Computed values

Calculations on YO(OH) (I4/m, No. 87) with r²SCAN yield a net magnetization of 0.00 Bohr magnetons per atom.

Calculations on AgPb7Al16Se16S16 (P2, No. 3) with HSEsol (remark: the magnetic order is undecided) yield a net magnetization of 0.02 Bohr magnetons per atom.

With GGA-PBEsol, we obtain for Mg (Fd-3m) a net magnetization of 0.00 Bohr magnetons per atom.

With r²SCAN, we obtain for La2Be31Si2 (P-3, No. 147) a net magnetization of 0.00 Bohr magnetons per atom.

Calculations on Lu2WO6 (P2/c, No. 13) with r2SCAN+U yield a net magnetization of 0.00 Bohr magnetons per atom.

With r2SCAN+rVV10, we obtain for Ba8Sb5I (I-4, No. 82) a net magnetization of 0.00 Bohr magnetons per atom.

Calculations on Mg6PdTi5Br36 (P321) with HSEsol yield a net magnetization of 0.00 Bohr magnetons per atom.

Calculations on TaTeSe (C2/m, No. 12) with r2SCAN+D4 yield a net magnetization of 0.00 Bohr magnetons per atom.

Calculations on ordered Ge0.5Si0.5 (R-3m, No. 166) with r²SCAN yield a net magnetization of 0.00 Bohr magnetons per atom.

Calculations on Si12B4C15 (I-43m, No. 217) with HSE yield a net magnetization of 0.00 Bohr magnetons per atom.

Calculations on Pb3HgRu4O14 (R-3m, No. 166) with r²SCAN yield a net magnetization of 0.00 Bohr magnetons per atom.

Calculations on ScZrC (Pmmn) with r²SCAN yield a net magnetization of 0.00 Bohr magnetons per atom.

With r2SCAN+rVV10, we obtain for Ge28Sb3 (R3m, No. 160) a net magnetization of 0.00 Bohr magnetons per atom.

With r²SCAN, we obtain for Ta2NbVC4 (Pmmn, No. 59) a net magnetization of 0.00 Bohr magnetons per atom.

Calculations on Y7AmB16 (P6/mmm, No. 191) with r²SCAN yield a net magnetization of 0.00 Bohr magnetons per atom.

Calculations on CdZn2Be2S5 (P1, No. 1) with r2SCAN+rVV10 yield a net magnetization of 0.00 Bohr magnetons per atom.

Calculations on Mo2ReIr3 (Pmma, No. 51) with r²SCAN yield a net magnetization of 0.00 Bohr magnetons per atom.

With r²SCAN, we obtain for TiSi8N12 (P21/m, No. 11) a net magnetization of 0.00 Bohr magnetons per atom.

Calculations on Ti3Ag2B4 (P-3m1, No. 164) with r²SCAN yield a net magnetization of 0.00 Bohr magnetons per atom.

With r²SCAN, we obtain for Chevrel-phase Li2Mo3S4 a net magnetization of 0.00 Bohr magnetons per atom.

With r2SCAN+rVV10, we obtain for LiCdZn7GaSe8S2 (P2/m, No. 10) a net magnetization of 0.00 Bohr magnetons per atom.

Calculations on MgScTe2 (R-3m, No. 166) with r²SCAN yield a net magnetization of 0.00 Bohr magnetons per atom.

Calculations on PbSb3(N3)12 (P1, No. 1) with r2SCAN+rVV10 yield a net magnetization of 0.00 Bohr magnetons per atom.

With r²SCAN, we obtain for PtTe2 (P21/c) a net magnetization of 0.00 Bohr magnetons per atom.

Calculations on BaSn30MoSe32 (P1, No. 1) with r2SCAN+rVV10 yield a net magnetization of 0.00 Bohr magnetons per atom.

Calculations on CsRh4Ge2As (P4/nmm, No. 129) with GGA-PBEsol yield a net magnetization of 0.00 Bohr magnetons per atom.

Calculations on KBaCa3Co8GaGe7 (I4mm, No. 107) with r2SCAN+rVV10 (remark: the magnetic order is undecided) yield a net magnetization of 0.00 Bohr magnetons per atom.

With r²SCAN, we obtain for LiSbTeO6 (R3, No. 146) a net magnetization of 0.00 Bohr magnetons per atom.

Calculations on BePo (P63mc, No. 186) with r²SCAN yield a net magnetization of 0.00 Bohr magnetons per atom.

Calculations on Ba2Si3O8 (P21/c) with r²SCAN yield a net magnetization of 0.00 Bohr magnetons per atom.

With r2SCAN+rVV10, we obtain for RhCuGa2 (Cmme, No. 67) a net magnetization of 0.00 Bohr magnetons per atom.

With r²SCAN, we obtain for Ba3(O2)4 (Fmmm) a net magnetization of 0.00 Bohr magnetons per atom.